formula & symmetry & case & method & mean density of states in a window of roughly ±0.4 eV centred on E_F [states/eV per atom] & spin polarization near E_F [%] & net spin magnetic moment per cell [μB] & maximum spin magnetic moment on a single atom [μB] \\
\hline
LaCoAs2 & #129 & neutral As on the Co site, 32-atom cell & r2SCAN+rVV10 & 0.501 & -6.04 & 8.485 & 1.381 \\